Computed values

| Compound | Symmetry | Functional | Formation enthalpy [eV atom⁻¹] |
|---|---|---|---|
| K4ZnP2 | #166 | PBEsol+D3(BJ) | -0.38 |